We ran DFT-PBEsol on Al3 Hf2 Pd1 (R-3m, rhombohedral) and found that its K0 is 142 GPa. When Al1 As1 Ba2 O6 (Fm-3m, cubic) is calculated with SevenNet-0 (machine-learned potential), the K0 is 157 GPa. We ran HSE06+D3(BJ) on Cl2 Ga1 O2 Tl1 (C2/c, monoclinic) and found that its K0 is 41 GPa. When Cd2 Mg1 S1 Se1 Te1 (Cm, monoclinic) is calculated with DFT-PBEsol, the K0 is 49 GPa. We ran DFT (LDA) on Pb2 S2 Se4 Te1 (C2, monoclinic) and found that its K0 is 50 GPa. When Cu1 Ga2 Pd3 (P4/mmm, tetragonal) is calculated with DFT-HSE06 (remark: doubtful: the cell is unstable against strain in DFT), the K0 is 153 GPa. When Li1 Na1 S1 (F-43m, cubic) is calculated with DFT-PBEsol, the K0 is 35 GPa. When Co4 Rh1 Zr1 (F-43m, cubic) is calculated with DFT-PBEsol, the K0 is 220 GPa. We ran PET-MAD-S 1.6 (machine-learned potential) on Mo5 Ta1 (C2/m, monoclinic) and found that its K0 is 177 GPa. We ran DFT-PBEsol on ZrGeO4 (I41/a) and found that its K0 is 224 GPa. Experimentally, ZrGeO4 (I41/a) has a bulk modulus of 238 GPa. When Al5 As3 Se3 (Pmm2, orthorhombic) is calculated with DFT-PBEsol, the K0 is 48 GPa. We ran DFT-PBEsol on Cu1 Hg2 In1 Se4 (Cm, monoclinic) and found that its K0 is 53 GPa. When Al3 V4 (I4/mmm, tetragonal) is calculated with DFT-PBEsol, the K0 is 150 GPa. When Zr4TeSe3 (I4mm) is calculated with DFT-PBEsol, the K0 is 69 GPa. When Be1 Cd2 Se5 Zn2 (Imm2, orthorhombic) is calculated with PET-MAD-S 1.6 (machine-learned potential), the K0 is 58 GPa. When Ag1 Se3 Sr1 Y1 (Cmcm, orthorhombic) is calculated with DFT-PBEsol, the K0 is 50 GPa. When Ca2Rh3Cd (R-3m) is calculated with DFT-PBEsol, the K0 is 113 GPa. When Al1 O1 P1 Zn1 (Pca2_1, orthorhombic) is calculated with MACE-MPA-0 (machine-learned potential), the K0 is 104 GPa. We ran DFT-PBEsol on Ca2 La2 O2 S3 (C2/m, monoclinic) (remark: doubtful: it relaxed to a cell whose proportions differ from the given one's by over 8%) and found that its K0 is 67 GPa. When C1 Si7 (R3, rhombohedral) is calculated with DFT-PBEsol (remark: doubtful: the cells may differ in a second way, such as a distortion that only some of them made, so their differences needn't come from the stated change), the K0 is 54 GPa. We ran PET-OMAD-S (machine-learned potential) on Cd1 K1 Sb1 (P4/nmm, tetragonal) and found that its K0 is 23 GPa. We ran DFT-PBEsol on ordered Hg0.125Zn0.875S (P3m1, trigonal) and found that its K0 is 75 GPa. We ran PET-OMat-S (machine-learned potential) on As3 Ga4 In1 N2 (R3m, rhombohedral) and found that its K0 is 75 GPa. When ordered PdTe0.25Se1.75 (P3m1, trigonal) is calculated with DFT-PBEsol, the K0 is 76 GPa. We ran PET-OMAD-S (machine-learned potential) on stannite-type Cu2CdSiTe4 and found that its K0 is 53 GPa. We ran DFT-PBEsol on Al6NP4As (P3m1) and found that its K0 is 90 GPa. When Al1 As3 Ga1 In1 (Imm2, orthorhombic) is calculated with PET-OMAD-S+D3(BJ) (machine-learned potential), the K0 is 66 GPa. When Al1 Mg2 Zn1 (P6_3/mmc, hexagonal) is calculated with PET-OMat-S (machine-learned potential), the K0 is 49 GPa. We ran DFT-HSE06 on B2 Cd1 O4 (Cccm, orthorhombic) and found that its K0 is 130 GPa. We ran PET-OMat-S+D3(BJ) (machine-learned potential) on CaAl2C2 (P-3m1) and found that its K0 is 129 GPa. When ordered Hf0.8Zr0.2 (I4/m, tetragonal) is calculated with SevenNet-l3i5 (machine-learned potential), the K0 is 104 GPa. When Cd2 Cs2 Sn1 Te4 (C2/m, monoclinic) is calculated with DFT-HSE06, the K0 is 19 GPa.